{"formula": "Hf2CN (100)", "sg": "P4/nmm", "case": "8.0 Å thick film", "xc": "r²SCAN+SOC", "remark": "doubtful: it includes the strain energy of another functional's geometry", "γ_surf [J m⁻²]": 3.5}
{"formula": "YRhAu2 (100)", "sg": "I-4m2", "case": "12.5 Å thick film", "xc": "DFT-r2SCAN", "γ_surf [J m⁻²]": 1.4}
{"formula": "LaC8 (10-11)", "sg": "P6/mmm", "case": "9.5 Å thick film", "xc": "r²SCAN+D3(BJ)", "γ_surf [J m⁻²]": 1.7}
{"formula": "Ca2IrZn6", "sg": "P-3m1", "case": "(0001) surface, 17.9 Å film", "xc": "DFT-r2SCAN", "γ_surf [J m⁻²]": 1.0}
{"formula": "ThCd2", "sg": "P6/mmm", "case": "(10-11) surface, 15.9 Å film", "xc": "rev-vdW-DF2", "remark": "doubtful: it includes the strain energy of another functional's geometry", "γ_surf [J m⁻²]": 1.1}
{"formula": "Ta6Mo5Co (001)", "sg": "Immm", "case": "13.5 Å thick film", "xc": "optPBE-vdW", "remark": "doubtful: it includes the strain energy of another functional's geometry", "γ_surf [J m⁻²]": 2.9}
{"formula": "Zr2Pt2Ga (100)", "sg": "C2/c", "case": "17.7 Å thick film", "xc": "MS-PBEl", "remark": "doubtful: it includes the strain energy of another functional's geometry", "γ_surf [J m⁻²]": 2.0}
{"formula": "ScCoNiGe2", "sg": "I-4m2", "case": "(100) surface, 3.8 Å film", "xc": "DFT-r2SCAN", "remark": "doubtful: it includes the strain energy of another functional's geometry", "γ_surf [J m⁻²]": 1.6}